Computed values

Compound; Space group; Functional; Result
Li2WO4·H2O; Ama2; HSE06; "calculated Eg (direct) 6.93 eV; calculated Eg (with SOC) 6.85 eV"
Al2Ir2Os2ZrHf; P-4m2; HSE06; "calculated Eg (direct) 1.03 eV; calculated Eg (with SOC) 0.79 eV"
Mg10Bi2Te7; Imm2; HSE06; "calculated Eg (direct) 2.12 eV; calculated Eg (with SOC) 1.79 eV"
B2O3; P63/m; r²SCAN; calculated Eg (direct) 7.30 eV
Sc5CdLu5SiO18; Pc; r²SCAN0; "calculated Eg (direct) 6.10 eV; ρ_calc 6.81 g/cm³; decomposition energy (negative if stable) 78 meV/atom"
InCdNaI3Br; Pnma; HSE06; "calculated Eg (direct) 2.78 eV; calculated Eg (with SOC) 2.61 eV"
Na2Ge2O5; Pbca; HSE06; "calculated Eg (direct) 4.57 eV; calculated Eg (with SOC) 4.57 eV"
scheelite-type TcTlO4; -; HSE06; "calculated Eg (direct) 2.92 eV; calculated Eg (with SOC) 2.79 eV"